[PBE0-D3(BJ)//ωB97X-D3(BJ)] dissociative electron attachment to gas-phase AlH(NH2) forming NH2⁻ and AlH (remark: not checked against measurements): thermochemical threshold at 0 K = 2.58 eV
[optB88-vdW//r²SCAN+rVV10] amorphous SiO2 with 4.1 OH/nm², reaction [C6H4N3]* + HfCp(NMe2)3 → NMe2* + [C6H4N3]Hf(C5H5)(NMe2)2 (HfCp(NMe2)3 = (cyclopentadienyl)tris(dimethylamido)hafnium) at a full inhibitor layer of benzotriazole (bound by benzotriazole + OH* → C6H4N3* + H2O; 2.1 per nm²), in-plane cell area 1.45 nm² (remark: not checked against measurements; an unconfirmed saddle; one patch of a glass that a learned potential made; the slab has a lower form): E_TS relative to the separated reactants = -0.18 eV, activation energy from the adsorbed state = 1.18 eV
[CCSD(T)//ωB97X-D3(BJ)] HO2⁻ formation by electron attachment to gas-phase H2O2 with loss of a neutral hydrogen atom, parent molecule: hydrogen peroxide (remark: not checked against measurements): thermochemical threshold at 0 K = 2.65 eV
[TASK on r²SCAN geometries] InGaZnO4 in the R3m structure with 25% Ta occupancy of the Ga positions (dopant density 3.1×10²¹ cm⁻³), Ga/Zn layer-ordered crystal, periodic neutral dopants, pristine r2SCAN cell, no SOC (remark: the same calculation in HSE06 missed its lab check): theoretical change in E_g on adding as many electrons to the undoped host in jellium = -0.074 eV, upward shift of the absorption onset energy (pristine host, same electron density, uniform neutralising background) = 1.866 eV, electron optical effective mass (undoped host, same electron concentration, jellium background) = 0.649 m_e, unscreened ω_p of the jellium-compensated pristine host at equal electron concentration = 2.55 eV